Crystal, Symmetry, Theory, Result
Si2F7, C2/m, r²SCAN+D4, calculated lowest direct bandgap 7.57 eV
Cs3LaSb2, Ibam, r²SCAN+rVV10, calculated lowest direct bandgap 1.26 eV
manganese(II) carbodiimide (MnCN2), #58, hybrid DFT (HSE06), calculated lowest direct bandgap 3.85 eV
KTa(PO4)2, C2/m, hybrid DFT (HSE06), calculated lowest direct bandgap 5.11 eV
C3N2S6, #1, hybrid DFT (HSE06), calculated lowest direct bandgap 1.68 eV
CsCrWCl6, #8, hybrid DFT (HSE06), calculated lowest direct bandgap 2.74 eV; volumetric mass density 3.21 g/cm³
Tl2MgF4, #139, hybrid DFT (HSE06), calculated lowest direct bandgap 4.70 eV
LiPN2, #33, DFT (r2SCAN), calculated lowest direct bandgap 5.88 eV
CaSiS3, #19, hybrid DFT (HSE06), calculated lowest direct bandgap 3.86 eV
magnesium selenite (MgSeO3), #62, hybrid DFT (HSE06), calculated lowest direct bandgap 5.92 eV
Ba2RhH5, I4mm, hybrid DFT (HSE06), calculated lowest direct bandgap 0.93 eV
RbNa2P, #59, hybrid DFT (HSE06), calculated lowest direct bandgap 0.88 eV
Li2(ClO2)(ClO4), #31, hybrid DFT (HSE06), calculated lowest direct bandgap 5.26 eV
Ca2PoI2, #166, rev-vdW-DF2, calculated lowest direct bandgap 2.86 eV
antimony selenide iodide (SbSeI), #62, hybrid DFT (HSE06), calculated lowest direct bandgap 2.02 eV
RbCuBr3Cl, C2, hybrid DFT (HSE06), calculated lowest direct bandgap 1.45 eV
Cs4Au6S5, #157, hybrid DFT (HSE06), calculated lowest direct bandgap 3.16 eV
MnB2O4, #15, r²SCAN+U, calculated lowest direct bandgap 4.74 eV
Li3TeS3Cl, #160, hybrid DFT (HSE06), calculated lowest direct bandgap 3.42 eV
ZnGa2SnAs4, #121, hybrid DFT (HSE06), calculated lowest direct bandgap 0.96 eV
RbNaZnS2, C2/c, HSEsol, calculated lowest direct bandgap 3.40 eV; volumetric mass density 3.18 g/cm³; energy above the lowest-energy combination of other phases 13 meV atom⁻¹
KAlTiO4, #82, hybrid DFT (HSE06), calculated lowest direct bandgap 6.20 eV
Ba2MgBiSb, Cmc21, hybrid DFT (HSE06), calculated lowest direct bandgap 1.25 eV; volumetric mass density 5.31 g/cm³; energy above the lowest-energy combination of other phases 2 meV atom⁻¹
Li2Au2P2S6, #12, hybrid DFT (HSE06), calculated lowest direct bandgap 3.28 eV